Calculated properties

Task: estimate the PBEsol result for the (10-11) face of AgCu8 in No. 148 (thickness t = 7.6 Å).
Answer: density of states within about 0.2 eV of the Fermi level 0.345 states/eV per atom

Q: What does PBEsol give for a neutral Zn vacancy (next to 8 Rh, 1 Sb and 5 Zn) in Rh4Zn3Sb in No. 139 (32 atoms/cell)?
A: The density of states within about 0.4 eV of the Fermi level is 0.310 states/eV per atom.